DFT results

Crystal; Space group; System; Theory; V/N [Å^3/atom]
scheelite-type OsRbO4; -; -; r²SCAN; 18.9
monoclinic TaTiN3; C2/m; -; r²SCAN; 12.5
rhombohedral Al2PrLaO6; R32; -; r²SCAN; 10.8
triclinic CdBr2Cl3; P-1; no spin; r²SCAN+rVV10; 28.2
tetragonal Ga5Cr3Sr; P4/nmm; -; r²SCAN; 17.7
tetragonal NiCoPr2C2; I4_1/amd; -; r²SCAN; 16.9
rhombohedral Ba3Sb2O8; R-3m; -; HSE; 17.6
orthorhombic Al2GeSb2; Imm2; -; r²SCAN+rVV10; 27.9